compound	case	method	remark	result
ferroelectric orthorhombic HfO₂	Ta replacing Hf paired with La replacing Hf (TaHf–LaHf), charge -3, spin 1/2, about C1 symmetry, nucleus: Hf with 7 O at 2.05 to 2.20 Å, 3.44 Å from the atom with the most spin	HSE06	the electron may be partly the host's own	integrated spin magnetization in the atom's Voronoi volume 0.007 electrons; s contribution to the site's PAW-sphere spin magnetisation 0.001 electrons; integrated d spin density inside the atomic PAW sphere 0.007 electrons
reaction Ti(N(CH3)2)2(NH2)(Cp)* → Ti(HN(CH3)2)(N(CH3)2)Cp(NH)* on N/Ti-terminated TiN(100)	-	harmonic transition-state theory on r2SCAN+rVV10//rev-vdW-DF2	the same calculation in rev-vdW-DF2 missed its lab check on barriers; further bonds break past the saddle	lg(k_fwd/s⁻¹) at 200 °C -5.3; lg(k_fwd/s⁻¹) at 300 °C -2.2; lg(k_fwd/s⁻¹) at 400 °C 0.0; log₁₀ of the backward rate constant kb (s⁻¹) at 300 °C 2.2
monoclinic Ga₂O₃	Ge replacing Ga paired with C replacing O (GeGa–CO), charge 0, spin 1/2, on the Ga site with 4 O at a mean 1.84 Å and the O site with 3 Ga at a mean 1.87 Å, about C1 symmetry, nucleus: Ga with 3 O at 1.85 to 1.90 Å and 1 C at 1.89 Å, 1.89 Å from the atom with the most spin	DD-PBE0 on HSE06 geometries	the isotropic part lacks core polarization	Fermi contact term for ⁶⁹Ga -171 MHz; ⁶⁹Ga anisotropic hyperfine parameter b (A∥ = a + 2b) 5.44 MHz
Pmc21 MgZnO₂ doped with 1.3×10^21 cm^-3 Nb on Mg sites (6.25% substitution)	ordered alloy, periodic array of neutral dopants, at the undoped r2SCAN lattice, no spin-orbit coupling	HSE06 on r2SCAN geometries	not checked against measurements; one dopant per cell can't show mixed charge states	ratio of free-electron concentration to dopant concentration 1
interstitial H in amorphous In2O3 (in cells of 150 atoms)	150-atom sample no. 5, Fermi level at the conduction band minimum, against ½H2	DD-PBE0	a learned potential made the glass; the activation energy is too high, to judge by measurements on In-Ga-Zn oxides	E_f + Em (lowest formation energy, long-range migration barrier), q = +1 -0.03 eV
amorphous In-Ga-O with In:Ga = 1:2	O atom (neighbours Ga at 1.86 Å (which has 5 O), Ga at 1.93 Å (5 O), In at 2.44 Å (6 O); 2.87 Å from the defect) at an O vacancy (charge +2; the missing O was bonded to 1 In and 2 Ga; nearest metals Ga at 2.1 Å, Ga at 2.4 Å, Ga at 2.8 Å, In at 3.2 Å and Ga at 3.4 Å)	r2SCAN	such values missed their lab check; a learned potential made the glass; includes a lasting rearrangement of the glass	¹⁷O quadrupolar coupling constant C_Q 5.48 MHz; asymmetry parameter of the nuclear quadrupole interaction 0.39
rock-salt MgO	Os replacing Mg (OsMg), net spin 3 μB at charge +3 and 2 μB at charge +2	HISS	-	configuration-coordinate difference ΔQ between the q = +3 and q = +2 equilibrium geometries 1.05 amu^½ Å; ΔR_max between charge states +3 and +2 0.09 Å
gaseous Ir(iPr-amd)(C2H4)	name: (N,N'-diisopropylacetamidinato)(ethylene)iridium	B2GP-PLYP-D3(BJ)//ωB97X-D3(BJ)	not checked against measurements	first adiabatic ionization energy 6.09 eV; adiabatic electron affinity (EA_a) 1.01 eV; first VDE of the corresponding monoanion 1.81 eV